Crystal	Symmetry	Case	Functional	Result
Si4C3Ge	Amm2	neutral C interstitial, 48-atom cell	r2SCAN	density of states within about 0.4 eV of the Fermi level 0.037 states/eV per atom
NiPt(11-20)	P-6m2	5.4 Å film	PBEsol	net magnetic moment 0.5 μB per atom